Computed values

Calculations on ScAl2Si (space group I-4m2) with DFT (r2SCAN) yield a lattice constant a of 3.888 Å, a lattice constant c of 8.668 Å, a density of 3.220 g/cm³, a mean distance to the nearest neighbour of 2.749 Å and a shortest distance between two atoms of 2.749 Å.
Calculations on orthorhombic Al6GaN7 (space group Imm2) with DFT (r2SCAN) yield a lattice constant a of 3.102 Å, a lattice constant b of 21.72 Å and a lattice constant c of 4.385 Å.
With DFT (r2SCAN), we obtain for P on the Sn site in antiperovskite SnBa3O (space group Pm-3m) (1 in every 7 substituted) a lattice constant a of 5.441 Å, a mean distance from the doped site to its 12 nearest neighbours of 3.821 Å and a change in volume per atom of -1.488 %.
With DFT-PBEsol, we obtain for Hg on the Zn site in orthorhombic ZnPd6Cr (space group Pmmm) (1 in every 4 substituted) a lattice constant a of 3.860 Å, a lattice constant b of 3.862 Å, a lattice constant c of 7.707 Å, a mean distance from the doped site to its 12 nearest neighbours of 2.792 Å and a change in volume per atom of 1.369 %.
Calculations on N on the C site (site 6 of 6) in triclinic Ge3Si5C6 (space group P1) (1 in every 12 substituted) with DFT (r2SCAN) yield a lattice constant a of 3.166 Å, a lattice constant b of 5.687 Å, a lattice constant c of 10.08 Å, a mean distance from the doped site to its 4 nearest neighbours of 2.016 Å and a change in volume per atom of -0.028 %.
With DFT (r2SCAN), we obtain for Sb on the Ge site in hexagonal Y5Ge3 (space group P6_3/mcm) (1 in every 12 substituted) a lattice constant a of 8.538 Å, a lattice constant c of 6.430 Å, a mean distance from the doped site to its 11 nearest neighbours of 3.287 Å and a change in volume per atom of 0.838 %.
With DFT (r2SCAN), we obtain for Mn on the Cu site in L12 Cu3Au (1 in every 24 substituted) a lattice constant a of 3.747 Å, a mean distance from the doped site to its 12 nearest neighbours of 2.675 Å and a change in volume per atom of 0.840 %.
Calculations on tetragonal InFeTi2 (space group P4/mmm) with DFT (r2SCAN) yield a lattice constant a of 2.906 Å, a lattice constant c of 7.553 Å, a density of 6.934 g/cm³, a mean distance to the nearest neighbour of 2.635 Å and a shortest distance between two atoms of 2.545 Å.
With hybrid DFT (HSE06), we obtain for monoclinic Zn5CdS6 (space group Cm) a lattice constant a of 20.28 Å, a lattice constant b of 3.877 Å and a lattice constant c of 6.358 Å.
Calculations on Te on the Al site in chalcopyrite AlCuSe2 (1 in every 8 substituted) with DFT (r2SCAN) yield a lattice constant a of 5.620 Å, a lattice constant c of 11.23 Å, a mean distance from the doped site to its 4 nearest neighbours of 2.835 Å and a change in volume per atom of 2.560 %.
Calculations on Au on the Nb site in 1T-NbS2 (1 in every 9 substituted) with r2SCAN+D3(BJ) yield a lattice constant a of 3.419 Å, a lattice constant c of 5.785 Å, a mean distance from the doped site to its 6 nearest neighbours of 2.442 Å and a change in volume per atom of 1.357 %.
With DFT (r2SCAN), we obtain for PtCuAl6 (space group Pmmm) a lattice constant a of 2.759 Å, a lattice constant b of 5.673 Å and a lattice constant c of 7.646 Å.
Calculations on S on the N site (site 2 of 4) in monoclinic HfAl6MgN8 (space group C2/m) (1 in every 16 substituted) with DFT (r2SCAN) yield a lattice constant a of 19.59 Å, a lattice constant b of 2.960 Å, a lattice constant c of 5.141 Å, a mean distance from the doped site to its 6 nearest neighbours of 2.250 Å and a change in volume per atom of 4.221 %.
Calculations on Te on the I site in orthorhombic ZrIBr2 (space group Amm2) (1 in every 8 substituted) with r2SCAN+D3(BJ) yield a lattice constant a of 6.339 Å, a lattice constant b of 12.46 Å, a lattice constant c of 6.903 Å, a mean distance from the doped site to its 2 nearest neighbours of 2.776 Å and a change in volume per atom of -1.032 %.
Calculations on Ti3Au5 (space group P4/mmm) with DFT (r2SCAN) yield a lattice constant a of 3.428 Å and a lattice constant c of 11.55 Å.
Calculations on Te on the P site (site 1 of 3) in orthorhombic RhIr3Ca2P4 (space group C222) (1 in every 12 substituted) with DFT (r2SCAN) yield a lattice constant a of 5.897 Å, a lattice constant b of 5.900 Å, a lattice constant c of 9.544 Å, a mean distance from the doped site to its 4 nearest neighbours of 2.514 Å and a change in volume per atom of 2.876 %.